First-principles data

Ta2Co12AlGa (space group I4/mmm); DFT (PBEsol) (remark: doubtful); spin polarization near the Fermi level: -48.84 %
Fe₄MnHf₅ (space group P4/mmm, no. 123); r2SCAN meta-GGA (remark: doubtful); spin polarization near the Fermi level: -49.65 %; max. atomic spin moment ms: 0.992 μB
CoAg3Cu2 (space group P3m1), (11-20) surface, 6.8 Å film; DFT (PBEsol) (remark: doubtful); spin polarization near the Fermi level: -46.45 %
Ni₁₅MnMg₈ (space group R-3m, no. 166); HSE06 hybrid DFT (remark: doubtful); spin polarization near the Fermi level: -2.58 %
AuNiPd₂ (space group P4/mmm, no. 123), Hg_Au defect, 1 in every 8 substituted; r2SCAN meta-GGA (remark: doubtful: the average over energy may be far from the value at the Fermi level itself, and can even change the other way); spin polarization near the Fermi level: -62.33 %
Ni₂U (space group P6₃/mmc, no. 194); DFT (PBEsol); spin polarization near the Fermi level: 24.19 %; max. atomic spin moment ms: 1.048 μB
Ir₃Fe (space group Pm-3m, no. 221), Pt_Ir defect, Pt doping level: 16.7%; BLYP; spin polarization near the Fermi level: 13.92 %; cell spin magnetic moment: 6.723 μB
WRbCl₆ (space group R-3m, no. 166), vanadium incorporated on the W sublattice, 1 in every 4 substituted; HSE06 hybrid DFT; spin polarization near the Fermi level: 99.83 %; cell spin magnetic moment: 3 μB; max. atomic spin moment ms: 1.004 μB
Cu₂Au₈Mn, slab cut parallel to the (110) plane, roughly 8 angstroms thick, using the ordered phase's crystallographic axes, outermost gold atoms replaced by mercury; WC (remark: doubtful); spin polarization near the Fermi level: -4.09 %
Al₄Fe₅Si(110) (space group P4/mmm, no. 123), 4.0 Å thick; HSE06 hybrid DFT; spin polarization near the Fermi level: 41.53 %; max. atomic spin moment ms: 3.026 μB
Pd₉V₂Y (space group P4/mmm, no. 123), neutral Y_V defect, simulation box of 24 atoms; DFT (PBEsol) (remark: doubtful: the run may have ended in a false, metastable or unconverged electronic or spin state); spin polarization near the Fermi level: 39.38 %; cell spin magnetic moment: 1.633 μB
In₃Te₄ (space group R-3m, no. 166), Gd_In defect (site 1 of 2), 1 in every 12 substituted; r²SCAN+D3(BJ); spin polarization near the Fermi level: 3.13 %; cell spin magnetic moment: 7.197 μB; max. atomic spin moment ms: 7.064 μB
MnBaPF (space group P4/nmm, no. 129), neutral Va_F defect, simulation box of 32 atoms; DFT (PBEsol) (remark: doubtful: the average over energy may be far from the value at the Fermi level itself, and can even change the other way); spin polarization near the Fermi level: -53.60 %
VCl2I (space group Amm2), Pb substituting for V, 1 in 8; r²SCAN+D3(BJ); spin polarization near the Fermi level: 92.16 %; cell spin magnetic moment: 13 μB; max. atomic spin moment ms: 1.902 μB
AlCo₂Ir(110) (space group P4/mmm, no. 123), 7.4 Å thick; r²SCAN+rVV10; spin polarization near the Fermi level: -47.27 %; max. atomic spin moment ms: 1.894 μB
MnNb₃Se₆ (space group P6₃22, no. 182), Ti_Nb defect (site 2 of 2), 1 in every 12 substituted; r2SCAN meta-GGA (remark: doubtful: the average over energy may be far from the value at the Fermi level itself, and can even change the other way); spin polarization near the Fermi level: 44.73 %
Mn₂YPN(100) (space group Cmcm, no. 63), 3.6 Å thick; DFT-LDA; spin polarization near the Fermi level: -39.65 %; max. atomic spin moment ms: 4.136 μB
Ni₃Pt₄Fe(100) (space group I4/mmm, no. 139), 3.8 Å thick; HSE06 hybrid DFT (remark: doubtful); spin polarization near the Fermi level: -54.44 %
Mn₄HfSc (space group F-43m, no. 216), vanadium incorporated on the Mn sublattice, 1 in every 16 substituted; DFT (PBEsol) (remark: doubtful: the average over energy may be far from the value at the Fermi level itself, and can even change the other way); spin polarization near the Fermi level: 18.26 %
HfMnSi (space group Pnma), As substituting for Si, 25% As; DFT (PBEsol) (remark: doubtful: the average over energy may be far from the value at the Fermi level itself, and can even change the other way); spin polarization near the Fermi level: 15.75 %
Ni₇MnMg₄ (space group C222₁, no. 20), middle dopant–dopant configuration; MS1 (remark: doubtful); spin polarization near the Fermi level: 4.17 %; cell spin magnetic moment: 8.106 μB
Y₅Ge₂O₁₂ (space group C2/m, no. 12), Ti_Y defect (site 2 of 3), 1 in every 10 substituted; r2SCAN meta-GGA; spin polarization near the Fermi level: -19.69 %; max. atomic spin moment ms: 0.100 μB
fluorite-type Sn₂Pt (space group Fm-3m, no. 225), Cr_Pt defect, 1 in every 8 substituted; HSE06 hybrid DFT (remark: doubtful); spin polarization near the Fermi level: 0.21 %
C15 Co₂Yb, neutral Va_Yb defect, simulation box of 24 atoms; DFT (PBEsol); spin polarization near the Fermi level: -62.94 %; max. atomic spin moment ms: 1.538 μB